α-cristobalite SiO2(101) with 4.9 single silanols per nm², band of the Si-O stretch of OH bonded to Si (mixed with the bend of OH bonded to Si; the lower in wavenumber of 2 such; one mode per cell) at the reacting site after the step O-H* + Ru(EtCp)(dmpd) → O-Ru(dmpd)* + EtCpH (dmpd = 2,4-dimethylpentadienyl), 1.6 nm² cell by DFT-PBEsol (remark: not checked against measurements; the product may have lower forms; rough, from few k-points) → IR band intensity per simulation cell (sum over both field directions parallel to the surface) 130 km/mol
180° domain wall on (010) in polar orthorhombic (Pca21) HfO2, wall of local Pbca symmetry, tetragonal pattern inverted, polar layers in registry, transverse strain -1.5% (a) and 0% (b) by HSE06 on r²SCAN+rVV10 geometries (remark: not checked against measurements) → calculated VBM–CBM gap (of a single domain, on the supercell's k-mesh) 6.12 eV
a 4-atom Pt cluster on Rh(111), lowest form found, unreacted with the surface by DFT-PBEsol (remark: the same calculation in r2SCAN+rVV10 missed its lab check; a larger cell may hold a lower, longer shape) → binding energy per atom relative to isolated adatoms (positive = bound) 0.49 eV, energy required to detach a single atom from the cluster onto the bare surface as an isolated adatom 0.58 eV, energy per atom relative to the bulk metal 0.69 eV, fragmentation energy, N → 2 + 2 atoms, both fragments adsorbed 1.06 eV
amorphous Ga-Zn oxide (Ga:Zn = 1:1), Zn atom (neighbours O at 1.97, 2.00 and 2.06 Å; H at 1.58 Å; nearest metal Zn at 2.78 Å; 1.58 Å from the defect) at an O vacancy holding one H (charge +1; as H on metal; the missing O was bonded to 1 Ga and 2 Zn; nearest metals Zn at 1.6 Å, Zn at 1.9 Å, Ga at 2.8 Å, Ga at 3.2 Å and Ga at 3.4 Å) by LAK on r²SCAN geometries (remark: such values missed their lab check; a learned potential made the glass; includes a lasting rearrangement of the glass) → C_Q(⁶⁷Zn) -22.1 MHz, electric field gradient asymmetry parameter 0.75
SiGe (space group F-43m) doped with 7.3×10²⁰ cm⁻³ V occupying 3.12% of the Si sublattice, ordered alloy, neutral dopants in a periodic supercell, undoped r2SCAN lattice parameters, without SOC by DFT-r2SCAN (remark: not checked against measurements) → atom-projected weight of V at the conduction band edge EC 11 %, CB edge exchange splitting (minority spin minus majority spin) 0.009 eV
F adatoms on Al-terminated D023-ZrAl3(110), periodic surface cell of 1.47 square nanometres by r²SCAN+rVV10//rev-vdW-DF2 (remark: not checked against measurements; the surface itself rearranges; lies above a mixture of thinner and denser layers in rev-vdW-DF2) → mean reaction energy per adsorbate for forming the adlayer from F2(g), at 8.2 nm⁻² -4.58 eV, mean reaction energy per adsorbate for forming the adlayer from F2(g), at 10.2 nm⁻² -4.61 eV, mean reaction energy per adsorbate for forming the adlayer from F2(g), at 12.2 nm⁻² -4.68 eV
gas-phase dissociative ionization e⁻ + SiCl3(iPr-amd) → SiCl3⁺ + iPr-amd + 2 e⁻, iPr-amd: N,N'-diisopropylacetamidinato by ωB97M-V//ωB97X-D3(BJ) (remark: not checked against measurements) → Eth (thermochemical, 0 K) 12.12 eV
clean GaN(10-10) surface, ordered monolayer of the amine C10H6F17N (R-NH2 → RNH2*, R = 1H,1H,2H,2H-perfluorodecyl), surface density 2.03 molecules per nm², 1 in each cell by r²SCAN+rVV10 on rev-vdW-DF2 geometries (remark: not checked against measurements; protons moved, so the layer isn't quite the equation's product) → grafting energy per molecule from the vapour onto the ungrafted surface (favourable when negative) -3.22 eV
reactant complex of the gas-phase protolysis W((CH3)3CN)2(N(CH3)2)2 + CH3OH → W((CH3)3CN)2(N(CH3)2)(CH3O) + HN(CH3)2, multiplicity = 1 by PBE0-D3(BJ)//ωB97X-D3(BJ) (remark: not checked against measurements) → enthalpy change from the free reactants at 298 K -27.3 kJ mol⁻¹
gas-phase protolysis Cu(P(CH3)3)Cp + CH3OH → Cu(P(CH3)3)(CH3O) + CpH by PBE0-D3(BJ)//ωB97X-D3(BJ) (remark: the same calculation in ωB97M-V missed its lab check on transition metals' reaction enthalpies) → enthalpy of reaction at 298 K 80.8 kJ mol⁻¹
beta-Ga2O3 [#12], Ga-site Pd, charge 0, spin 1/2, on the Ga site with 6 O at a mean 2.00 Å, about C1 symmetry, nucleus: O with 3 Ga at 1.85 to 2.02 Å and 1 Pd at 2.23 Å, 2.23 Å from the atom with the most spin by r²SCAN on HSE06 geometries (remark: in a test radical the isotropic part was over 25% off the all-electron value) → isotropic part of the ¹⁷O hyperfine tensor -78.4 MHz, ¹⁷O anisotropic HFCC A_aniso (A∥ = A_iso + 2A_aniso) -20.6 MHz
HCOOH adsorbed on the (0001) face of ruthenium already covered with 1.3 cyclopentadienyl ligands per square nanometer, periodic surface cell of 1.59 square nanometres by rev-vdW-DF2 → net Bader charge of the adsorbate -0.11 e, ΔWF on adsorption -0.28 eV, highest adsorbate normal-mode frequency (harmonic approximation) 2982 cm⁻¹
wurtzite InN [P63mc], Mo on In's site, charge +3, no free-carrier scattering, 1e20 defects/cm³ by HSE06 (partly with r²SCAN force constants) + T-matrix and Boltzmann transport (remark: the same calculation in r2SCAN missed its lab check on dopants that give free carriers; the defect's scattering is probably a little low; the change in the bonds probably reaches beyond the atoms calculated; from a small supercell, whose images affect the defect strongly) → 300 K lattice thermal conductivity k⊥c 56.0 W m-1 K-1, lattice thermal conductivity along the c axis at room temperature 56.1 W m-1 K-1
zinc-blende GaAs [F-43m], Ni on Ga's site, in its lowest form at each charge by DD-r²SCAN → defect relaxation volume for q = 0 -6.3 Å³, slope of the defect formation energy versus biaxial strain in the (001) plane (tensile positive) for charge state 0 34 meV/%, lowest slope of formation energy vs. tensile strain among defect orientations, uniaxial stress along [110], charge 0 17 meV/%, dE_f/dε for uniaxial stress ∥ [110] (ε > 0 in tension, q = 0, max. over orientations) 17 meV/%
AlN(000-1):H, neutral In atom on Al's site, 3/4 ML H, 1.00 nm² supercell by r²SCAN+rVV10 → q_Bader(In), second atomic layer 1.57 e, QTAIM charge of the In atom in the fourth atomic layer 1.56 e, net Bader charge on the In atom in the sixth atomic layer 1.55 e
wurtzite-phase ZnO(0001) ALD starting surface with 5.6 bridging hydroxyls (OH) per nm², reaction O-SnI3* + H2O → O-SnI2(OH)* + HI (co-reactant's ligand exchange; following O-H* + SnI4 → O-SnI3* + HI; the grafted Sn is bonded to two O of the surface; one surface proton has also moved), 1.08 nm² simulation cell by r²SCAN+rVV10 (remark: other bonds change too; the polar slab has an unscreened field; the saddle may be that of another motion) → ZPE correction to the activation barrier, relative to the adsorbed state -0.17 eV, ZPE(TS) − ZPE(separated reactants) -0.05 eV